Computed values

C9H14ClNO4S2 (P-1) | r2SCAN+rVV10 | single-crystal elastic constant C44: 8.9 GPa | single-crystal elastic constant C55: 11.9 GPa | single-crystal elastic constant C66: 7.6 GPa | single-crystal elastic constant C14: -0.9 GPa | single-crystal elastic constant C15: -7.5 GPa | single-crystal elastic constant C16: 2.2 GPa
C17H12BrNO (P-1) | r2SCAN+rVV10 | single-crystal elastic constant C45: 0.1 GPa | single-crystal elastic constant C46: 0.0 GPa | single-crystal elastic constant C56: 0.5 GPa
NiPt (P1, No. 1) | DFT (r2SCAN) | single-crystal elastic constant C44: 91.1 GPa | single-crystal elastic constant C55: 82.8 GPa | single-crystal elastic constant C66: 81.3 GPa | single-crystal elastic constant C14: 8.9 GPa | single-crystal elastic constant C15: 21.5 GPa | single-crystal elastic constant C16: -5.6 GPa
Zr4Cr (I4/m, No. 87) | DFT (r2SCAN) | single-crystal elastic constant C11: 118 GPa | single-crystal elastic constant C12: 53.1 GPa | single-crystal elastic constant C13: 77.9 GPa | single-crystal elastic constant C33: 121 GPa | single-crystal elastic constant C44: 41.9 GPa | single-crystal elastic constant C66: 27.8 GPa
ThSe2I2 (C2/m, No. 12) | r2SCAN+rVV10 | single-crystal elastic constant C11: 26.8 GPa | single-crystal elastic constant C12: 14.6 GPa | single-crystal elastic constant C13: 4.8 GPa | single-crystal elastic constant C22: 37.4 GPa | single-crystal elastic constant C23: 10.0 GPa | single-crystal elastic constant C33: 18.8 GPa
La2PdS3 (C2/c, No. 15) | r2SCAN+rVV10 (remark: elastically unstable) | single-crystal elastic constant C44: 22.4 GPa | single-crystal elastic constant C55: 33.3 GPa | single-crystal elastic constant C66: 1.8 GPa | single-crystal elastic constant C15: 20.4 GPa | single-crystal elastic constant C25: 8.0 GPa | single-crystal elastic constant C35: -3.7 GPa
Nb3MoRu (Cmcm, No. 63) | DFT (r2SCAN) | single-crystal elastic constant C11: 350 GPa | single-crystal elastic constant C12: 141 GPa | single-crystal elastic constant C13: 198 GPa | single-crystal elastic constant C22: 386 GPa | single-crystal elastic constant C23: 138 GPa | single-crystal elastic constant C33: 351 GPa
Mg4ZnSe5 (R3m, No. 160) | r2SCAN+rVV10 | single-crystal elastic constant C11: 84.3 GPa | single-crystal elastic constant C12: 40.2 GPa | single-crystal elastic constant C13: 35.1 GPa | single-crystal elastic constant C33: 92.1 GPa | single-crystal elastic constant C44: 15.5 GPa | single-crystal elastic constant C14: -7.6 GPa
Y3PtZn3 (Imm2, No. 44) | DFT (r2SCAN) | single-crystal elastic constant C11: 84.1 GPa | single-crystal elastic constant C12: 54.8 GPa | single-crystal elastic constant C13: 55.4 GPa | single-crystal elastic constant C22: 115 GPa | single-crystal elastic constant C23: 64.3 GPa | single-crystal elastic constant C33: 117 GPa
Sc2Cr2C3 (C2/m, No. 12) | DFT (r2SCAN) | single-crystal elastic constant C46: 14.8 GPa
Fe3Pt (Pm-3n) | DFT (r2SCAN) | single-crystal elastic constant C11: 390 GPa | single-crystal elastic constant C12: 93.8 GPa | single-crystal elastic constant C44: 62.7 GPa
Sr2Zn7Al (P-4m2, No. 115) | DFT (r2SCAN) | single-crystal elastic constant C11: 100 GPa | single-crystal elastic constant C12: 19.8 GPa | single-crystal elastic constant C13: 48.7 GPa | single-crystal elastic constant C33: 78.8 GPa | single-crystal elastic constant C44: 35.8 GPa | single-crystal elastic constant C66: 23.6 GPa
Sc5Cl8 (pentascandium octachloride) (C2/m, No. 12) | r2SCAN+rVV10 | single-crystal elastic constant C46: 1.5 GPa
Sr2Zn2As3 (C2/m, No. 12) | DFT (r2SCAN) | single-crystal elastic constant C44: 43.2 GPa | single-crystal elastic constant C55: 38.2 GPa | single-crystal elastic constant C66: 29.2 GPa | single-crystal elastic constant C15: -6.7 GPa | single-crystal elastic constant C25: 3.2 GPa | single-crystal elastic constant C35: -6.0 GPa
BaAu2Zn2 (I4/mmm, No. 139) | DFT (r2SCAN) | single-crystal elastic constant C11: 87.8 GPa | single-crystal elastic constant C12: 42.5 GPa | single-crystal elastic constant C13: 57.5 GPa | single-crystal elastic constant C33: 73.3 GPa | single-crystal elastic constant C44: 21.9 GPa | single-crystal elastic constant C66: 7.9 GPa
CaCoP2O7 (P-1, No. 2) | r2SCAN+U | single-crystal elastic constant C44: 45.6 GPa | single-crystal elastic constant C55: 45.1 GPa | single-crystal elastic constant C66: 61.8 GPa | single-crystal elastic constant C14: -5.5 GPa | single-crystal elastic constant C15: 2.5 GPa | single-crystal elastic constant C16: -15.0 GPa